Formula & Symmetry & Case & Method & Remark & Result \\
\hline
orthorhombic C$_4$H$_9$NSe$_3$ & P2$_1$2$_1$2$_1$ & - & rVV10 & - & electron effective mass m* 1.78 m_e \\
Mo3Co3Al2 & R32 & - & r2SCAN meta-GGA & - & electronic DOS in a window of about ±0.2 eV centered on the Fermi energy 0.850 states/eV per atom \\
monoclinic KBe$_2$F$_5$ & C2 & uniaxial [001] strain of -1% & HSE06 hybrid DFT & - & computed E$_g$ 9.49 eV \\
tetragonal Ti$_5$Ni$_4$Al & P4/mmm & - & MACE-MPA-0 (machine-learned potential) & - & modulus of rigidity (Hill average) 35.62 GPa; Young's modulus E in the Hill approximation 98.26 GPa; c$_{11}$ 154.8 GPa; c$_{12}$ 110.4 GPa; c$_{13}$ 133.5 GPa; c$_{33}$ 185.4 GPa \\
monoclinic ScGa$_2$AlN$_4$ & Pm & - & r2SCAN meta-GGA & - & lattice parameter a 5.208 Å; length of lattice vector b 3.244 Å; lattice parameter c 5.637 Å; ρ 4.662 g/cm3; mean nearest-neighbor separation 1.932 Å; conventional unit cell angle β 90.40 ° \\
trigonal HfPtS$_4$ & P-3m1 & - & r2SCAN+rVV10 & doubtful: it includes the strain energy of another functional's geometry & E$_{form}$ -1.19 eV/atom \\
Y2Cu2Se & P-6m2 & - & OFR2 & - & cell volume per atom 20.9 Å³/atom \\
trigonal HgCdSeTe & P3m1 & uniaxial [1-100] strain of -1.2% & r2SCAN meta-GGA & - & lattice parameter a 4.471 Å; lattice parameter c 14.77 Å; ρ 6.685 g/cm3; mean nearest-neighbor separation 2.732 Å; shortest center-to-vertex distance in the Cd coordination polyhedron 2.698 Å; longest Cd–X distance (X = first-shell neighbor) 2.856 Å \\